DFT results

At the r²SCAN with a full core hole level, an O atom (neighbours Zn at 1.94 Å (which has 4 O), Zn at 2.05 Å (4 O), In at 2.11 Å (4 O), In at 2.41 Å (6 O)) in low-density amorphous InGaZnO4 (5.24 g/cm³) (pristine structure from quench run 4, 1 eV line broadening, absolute energy scale set by the measured peak of ZnO) (remark: such values missed their lab check; a learned potential made the glass) shows an O K-edge absorption onset at a cross section of 0.25 Mb of 531.70 eV, an O K-edge XAS centroid (528–548 eV) of 538.11 eV, an O K-edge XANES peak energy (peak 1 of 3) of 534.1 eV, an E_peak (O K-edge XAS, 2nd of 3 peaks) of 536.0 eV and a hν at O K-edge XAS peak 3 of 3 of 543.3 eV.